Calculated properties

When barium orthotitanate (space group P21/c, no. 14) is calculated with DFT (r2SCAN), the bandgap temperature coefficient dE_g/dT at room temperature is -1.37 meV/K, the zero-point motion correction to the bandgap is -520 meV, the band gap renormalization at room temperature is -777 meV, the E_g(300 K) − E_g(0 K) is -257 meV and the Tr(ε_∞)/3 is 3.60. We ran DFT (r2SCAN) on wollastonite (CaSiO3) (space group P-1) and found that its thermal expansion contribution to the band gap temperature coefficient at room temperature is -0.06 meV/K, its implicit (lattice dilation) part of the zero-point bandgap correction is -30 meV and its thermal expansion contribution to the band gap renormalization at room temperature (including zero-point expansion) is -39 meV. We ran DFT (r2SCAN) on magnesium nitride (space group Ia-3, no. 206) and found that its (∂E_g/∂T)_V at room temperature is -0.35 meV/K, its explicit (electron-phonon) part of the zero-point shift of E_g is -282 meV and its vibrational correction to the static bandgap at room temperature without lattice expansion is -332 meV. When ordered Sn0.25Ge0.75O2 (space group Immm, no. 71) is calculated with DFT (r2SCAN), the thermal expansion contribution to the band gap temperature coefficient at room temperature is -0.19 meV/K, the implicit (lattice dilation) part of the zero-point bandgap correction is -95 meV and the thermal expansion contribution to the band gap renormalization at room temperature (including zero-point expansion) is -122 meV. We ran DFT (r2SCAN) on Mg3MoO6 (space group R3) and found that its thermal expansion contribution to the band gap temperature coefficient at room temperature is -0.07 meV/K, its implicit (lattice dilation) part of the zero-point bandgap correction is -15 meV and its thermal expansion contribution to the band gap renormalization at room temperature (including zero-point expansion) is -28 meV. When ordered In0.25Al0.75As (space group P-43m, no. 215) is calculated with DFT (r2SCAN), the (∂E_g/∂T)_V at room temperature is -0.40 meV/K, the explicit (electron-phonon) part of the zero-point shift of E_g is -67 meV and the vibrational correction to the static bandgap at room temperature without lattice expansion is -152 meV. When lithium nitridotungstate (space group P42/nmc, no. 137) is calculated with DFT (r2SCAN), the (∂E_g/∂T)_V at room temperature is -0.41 meV/K, the explicit (electron-phonon) part of the zero-point shift of E_g is -421 meV and the vibrational correction to the static bandgap at room temperature without lattice expansion is -474 meV. When MgZnTeSe (space group R3m) is calculated with DFT (r2SCAN), the (∂E_g/∂T)_V at room temperature is -0.56 meV/K, the explicit (electron-phonon) part of the zero-point shift of E_g is -78 meV and the vibrational correction to the static bandgap at room temperature without lattice expansion is -208 meV. When magnesium fluoride (space group Pbcn, no. 60) is calculated with DFT (r2SCAN), the thermal expansion contribution to the band gap temperature coefficient at room temperature is -0.23 meV/K, the implicit (lattice dilation) part of the zero-point bandgap correction is -83 meV and the thermal expansion contribution to the band gap renormalization at room temperature (including zero-point expansion) is -116 meV. We ran DFT (r2SCAN) on ordered Mg0.25Cd0.75Te (space group I-42m, no. 121) and found that its (∂E_g/∂T)_V at room temperature is -0.42 meV/K, its explicit (electron-phonon) part of the zero-point shift of E_g is -47 meV and its vibrational correction to the static bandgap at room temperature without lattice expansion is -150 meV. We ran DFT (r2SCAN) on platinum(II) sulfide (space group P42/mmc, no. 131) and found that its thermal expansion contribution to the band gap temperature coefficient at room temperature is -0.11 meV/K, its implicit (lattice dilation) part of the zero-point bandgap correction is -22 meV and its thermal expansion contribution to the band gap renormalization at room temperature (including zero-point expansion) is -43 meV. We ran DFT (r2SCAN) on Be1 Hg3 S4 (space group I-42m, no. 121) and found that its bandgap temperature coefficient dE_g/dT at room temperature is 0.11 meV/K, its zero-point motion correction to the bandgap is -80 meV, its band gap renormalization at room temperature is -22 meV, its E_g(300 K) − E_g(0 K) is 58 meV and its Tr(ε_∞)/3 is 7.90. We ran DFT (r2SCAN) on HfZrO4 (space group P21) and found that its thermal expansion contribution to the band gap temperature coefficient at room temperature is -0.04 meV/K, its implicit (lattice dilation) part of the zero-point bandgap correction is -17 meV and its thermal expansion contribution to the band gap renormalization at room temperature (including zero-point expansion) is -23 meV. When perovskite YGaO3 is calculated with DFT (r2SCAN), the thermal expansion contribution to the band gap temperature coefficient at room temperature is -0.23 meV/K, the implicit (lattice dilation) part of the zero-point bandgap correction is -80 meV and the thermal expansion contribution to the band gap renormalization at room temperature (including zero-point expansion) is -116 meV. When Cd1 O3 Zn2 (space group Cc, no. 9) is calculated with DFT (r2SCAN), the bandgap temperature coefficient dE_g/dT at room temperature is -0.31 meV/K, the zero-point motion correction to the bandgap is -159 meV, the band gap renormalization at room temperature is -216 meV, the E_g(300 K) − E_g(0 K) is -57 meV and the Tr(ε_∞)/3 is 5.60. When 2H-tungsten ditelluride is calculated with DFT (r2SCAN), the (∂E_g/∂T)_V at room temperature is -0.32 meV/K, the explicit (electron-phonon) part of the zero-point shift of E_g is -27 meV and the vibrational correction to the static bandgap at room temperature without lattice expansion is -101 meV.